formula; symmetry; system; method; remark; surface formation energy [J/m^2]
Ni2AgCuAl6; P3m1; (11-20)-oriented surface, 8.2 Å thick film; HSE06; doubtful: it includes the strain energy of another functional's geometry; 1.3